First-principles data

MnCoGa [I4mm, tetragonal], transition: Curie
functional: r²SCAN disordered spins
TC^MFA (disordered spins): 1577 K

hexagonal MnNiGa [P6₃/mmc, hexagonal], transition: Curie
functional: r²SCAN disordered spins
TC^MFA (disordered spins): 576 K

Mn₃GeN [I4/mcm, tetragonal], transition: Curie
functional: r²SCAN disordered spins
TC^MFA (disordered spins): 859 K

hexagonal MnSb, transition: Curie
functional: r²SCAN disordered spins
TC^MFA (disordered spins): 885 K